Calculated properties

Q: What does PBE0-D3(BJ)//ωB97X-D3(BJ) give for H2O oxidative addition at the (acac)Rh fragment to form (acac)RhH(OH) in the gas phase (acac: acetylacetonate) (remark: the same calculation in ωB97M-V missed its lab check on activation energies; a ground state's spin is unsure)?
A: The activation enthalpy at 298 K (from separated reactants, triplet path) is 59.7 kJ/mol.

Q: What does PBEsol on HSE06 geometries give for the complex formed by a Ti dopant on a Hf site and a vacancy on the O sublattice in monoclinic hafnium dioxide (space group P21/c) (charge +1, spin 1/2, on the O site with 3 Hf at a mean 2.08 Å, about C1 symmetry, nucleus: Hf with 7 O at 2.04 to 2.24 Å, 3.43 Å from the atom with the most spin)?
A: The net spin on the atom (in its Voronoi cell) is 0.002 electrons.

Q: What does LAK + Boltzmann transport with a constant relaxation time give for YCuAl (space group P-62m) (r2SCAN structure) (remark: the same calculation in r2SCAN missed its lab check on Hall coefficients for a constant mean free path)?
A: The ordinary weak-field Hall coefficient at 295 K (negative if electron-like) (field along a) is 1.74 ×10⁻¹⁰ m³/C, the ordinary weak-field Hall coefficient at 295 K (negative if electron-like) (field along c) is 5.28 ×10⁻¹⁰ m³/C and the ordinary weak-field Hall coefficient at 295 K (negative if electron-like) (averaged over directions) is 2.92 ×10⁻¹⁰ m³/C.

Q: What does r2SCAN+rVV10 give for the reaction Ru(chd)(CO)3 → Ru(chd)(CO)2* + CO* (Ru(chd)(CO)3 = tricarbonyl(1,3-cyclohexadiene)ruthenium) at a full inhibitor layer of trimethoxy(propyl)silane (bound by Si(nPr)(OMe)3 → SiC6H15O3* + ½ H2; 1.9 per nm²), less one molecule per cell, on bare Ru(0001) (1.57 nm² cell) (remark: an unconfirmed saddle)?
A: The Bader charge of the reacting C atom at the transition state is 0.47 e.

Q: What does r2SCAN give for B at the Mo(110)/β-Si3N4(0001) coincidence interface (one solute per 1.05 nm² of interface, lattice-matched at 15:2 surface cells with a 19.5° twist, mismatch strain of 3.6% and 1.5% taken up by Si3N4) (remark: this method missed its lab check; an idealized interface, with no sites tried inside the Si3N4; the fracture surfaces are metastable)?
A: The Rice-Wang change in the work of separation per solute atom (negative if embrittling) (solute on the Mo fracture surface) is -0.17 eV and the change in the work of separation per area (solute on the Mo fracture surface) is -0.03 J/m².

Q: What does r2SCAN+rVV10 give for the reaction Si-O + NH3 → Si-NH2 + H-O of one molecule with one Si-O bond in Si4O5N2 (amorphous) (single typical site: bond length 1.61 Å, Si under attack with 3 O and 1 N neighbors, departing O with 2 Si neighbors and a bond angle of 131°) (remark: this method missed its lab check on reaction energies; a learned potential made the glass; the attacked bond doesn't fully break)?
A: The free energy of reaction (each gas at 1 bar, 25 °C) is 2.25 eV, the free energy of reaction (each gas at 1 bar, 400 °C) is 2.87 eV and the free energy of reaction (each gas at 1 bar, 900 °C) is 3.66 eV.

Task: estimate the LDA result for polar orthorhombic (Pca21) Hf0.5Zr0.5O2 with Nb on 6.25% of the cation sites and N on 3.12% of the anion sites (stress-free, one quasi-random Hf15Zr15Nb2O62N2 cell, uniform polarization reversal with the polar and spacer layers swapping roles) (remark: not checked against measurements; another path to the same state is lower).
Answer: switching barrier 134.5 meV per formula unit

Task: estimate the ωB97X-D3(BJ) result for the reactant-side complex on the gas-phase pathway from MoOF4 + cyclo[CH2SiH2CH2SiH2] to MoO(CH2SiH2CH2SiH2F)F3 (singlet; second reactant: a molecular model of a carbosilane ring of two Si; surface modeled: a low-k organosilicate).
Answer: Si-F distance (bond that the reaction forms) 3.09 Å and Si-F Mayer bond order (bond that the reaction forms) 0.00